Computed values

Task: estimate the HSE06, on r2SCAN+rVV10's cells result for Rb2LiInBr6 (space group Fm-3m).
Answer: pressure coefficient of the HSE06 band gap 41.8 meV per GPa

Task: estimate the HSE06, on r2SCAN+rVV10's cells result for Cs2SeBr6 (space group Fm-3m).
Answer: pressure coefficient of the HSE06 band gap -164.1 meV per GPa

Task: estimate the HSE06, on r2SCAN+rVV10's cells result for Sb2Te2S (space group Pm).
Answer: pressure coefficient of the HSE06 band gap -182.4 meV per GPa

Q: What does HSE06, on r2SCAN's cells give for La2SbS5Br (space group Pnma)?
A: The pressure coefficient of the HSE06 band gap is 34.1 meV per GPa and the band-gap deformation potential ∂E_g/∂ln V calculated with HSE06 is -1.76 eV.

Q: What does HSE06, on r2SCAN+rVV10's cells give for RbKSe (space group Pnma)?
A: The pressure coefficient of the HSE06 band gap is 203.2 meV per GPa.